## C vacancy with added 2 H near the interface of nitrided SiO2 on the polar faces of 4H-SiC, 3.8 Å deep on the 4H-SiC side of interface 1, nitrided SiO$_2$/Si-face 4H-SiC(0001)
DFT (r2SCAN) results
remark: one site in one model; a metastable level in HSE06; the same calculation in HSE06 missed its lab check
E(0/-1) − E$_V$ in terms of the 4H-SiC valence band edge: 2.52 eV
E(-1/-2) − E$_V$ in terms of the 4H-SiC valence band edge: 2.57 eV